Task: estimate the r2SCAN on HSE06 geometries result for Y on Ge's site in diamond-cubic Ge (Fd-3m) (at the measured lattice, charge 0, spin 1/2, about C3v symmetry, nucleus: Ge with 3 Ge at 2.51 to 2.52 Å and 1 Y at 3.58 Å, with the most spin) (remark: this charge is never the stable one; probably depends on the cell's size; sensitive to the k-mesh; the isotropic part lacks core polarization).
Answer: isotropic ⁷³Ge hyperfine constant -193 MHz and ⁷³Ge axial hyperfine parameter b (defined by A∥ = a + 2b) -6.30 MHz